Simulation summary

InAl5Sb6 (P31m) by GLLB-SC (remark: doubtful) → electron effective mass 0.16 electron masses
PtZnGe2 (Pnnm) by DFT (PBEsol) → density 9.917 g/cm³, mean distance to the nearest neighbour 2.554 Å, lattice constant a 5.046 Å, lattice constant b 6.501 Å, lattice constant c 4.142 Å, mean distance from the Zn site to its 8 nearest neighbours 2.585 Å
Ti2N2O (I4/mmm) by DFT (PBE) (remark: doubtful) → hole mass (harmonic mean over directions) 0.528 m_e
MgZnO2 (Amm2) by PBE+D3 → theoretical band gap 1.85 eV; vs measured: Mg0.5Zn0.5O (alloy): band gap = 4.5 eV (film)